At the r2SCAN level, La2IrPt3Ga4 in P-4m2 shows a plasma frequency of 4.04 eV, an rms electron group velocity at EF of 4.28 ×10⁵ m/s, a bulk resistivity × electron mean free path of 14.2 ×10⁻¹⁶ Ω m², a lowest Drude plasma frequency of 2.86 eV, a largest principal plasma frequency of 4.52 eV and a figure of merit ρλ along the optimal transport axis of 11.5 ×10⁻¹⁶ Ω m².
At the r2SCAN+U level, RaY2NiO5 in Immm, #71 shows a distance between the nearest nickel and oxygen atoms of 1.90 Å, a distance between the nearest yttrium and oxygen atoms of 2.26 Å and a distance between the nearest radium and oxygen atoms of 2.91 Å.
According to r2SCAN+rVV10, C7H16N2O4S in P-1, #2 has a CBM effective mass of 1.70 m_0.
At the r2SCAN+rVV10 level, Rb2NaGaAs2 in Ibam, #72 shows a distance between the nearest gallium and arsenic atoms of 2.55 Å, a distance between the nearest sodium and arsenic atoms of 2.95 Å and a distance between the nearest rubidium and arsenic atoms of 3.41 Å.
At the r2SCAN level, PrPtSi in I41md shows a plasma frequency of 3.44 eV, an rms electron group velocity at EF of 3.82 ×10⁵ m/s, a bulk resistivity × electron mean free path of 18.0 ×10⁻¹⁶ Ω m², a lowest Drude plasma frequency of 3.30 eV, a largest principal plasma frequency of 3.51 eV and a figure of merit ρλ along the optimal transport axis of 16.9 ×10⁻¹⁶ Ω m².
At the r2SCAN level, SrRhPdGa2 in P4/nmm, #129 shows a plasma frequency of 4.59 eV, an rms electron group velocity at EF of 5.59 ×10⁵ m/s, a bulk resistivity × electron mean free path of 13.5 ×10⁻¹⁶ Ω m², a lowest Drude plasma frequency of 3.28 eV, a largest principal plasma frequency of 5.12 eV and a figure of merit ρλ along the optimal transport axis of 10.8 ×10⁻¹⁶ Ω m².
At the r2SCAN level, CoRuGaSi in F-43m, #216 shows an optical absorption per unit volume of a small spherical particle in water between 400 and 700 nm of 15 μm²/μm³ and an optical absorption per unit volume of a small spherical particle in water between 700 and 1350 nm of 5.9 μm²/μm³.
At the r2SCAN+rVV10 level, BaCaAg2Sb2 in P-3m1, #164 shows an electric field gradient Vzz at Ba of -0.33 ×10²¹ V/m², an asymmetry parameter of the electric field gradient at Ba of 0.00, a Ba quadrupolar coupling magnitude of 1.90 MHz, a highest zero-field quadrupole resonance frequency of the Ba nuclei of 0.950 MHz, an electric field gradient Vzz at Ca of 0.32 ×10²¹ V/m² and an asymmetry parameter of the electric field gradient at Ca of 0.00.